Crystal, Symmetry, Method, Remark, Result
triclinic Ag2CrCO2F6, "P-1, no. 2", hybrid DFT (HSE06), -, theoretical minimum vertical gap between the valence and conduction bands 1.92 eV
cubic Co2TiIn, "Fm-3m, no. 225", DFT (r2SCAN), -, formation energy from the elements -0.27 eV atom⁻¹
rhombohedral Li3GeS2, "R-3m, no. 166", DFT (r2SCAN), -, formation energy from the elements -1.18 eV atom⁻¹
(11-20)-oriented rhombohedral CaPd6TiSe2S6 surface, "R-3, no. 148", DFT (r2SCAN), perhaps lowered by a distortion, surface formation energy 0.63 J/m^2
tetragonal Ti4Mn5Al, "P4/m, no. 83", DFT (r2SCAN), -, maximum local magnetic moment 3.03 Bohr magnetons; μ_0M_s 0.69 T; spin polarization ratio at the Fermi energy (absolute value) 36 %; FM stabilisation energy against the most favourable competing order 55 meV per magnetic atom
monoclinic AuCAs, "Pm, no. 6", r2SCAN+rVV10, -, volume 16.4 Å³/atom
tetragonal LiZn2GaSe4, "I-42m, no. 121", r2SCAN+rVV10, -, magnetic moment per atom 0.00 μB per atom
Sc3Mn2Si3, Cmcm, DFT (r2SCAN), -, crystal density 4.04 g cm⁻³; crystal binding energy relative to isolated atoms 4.79 eV atom⁻¹; density of states at the Fermi level 0.605 per eV per atom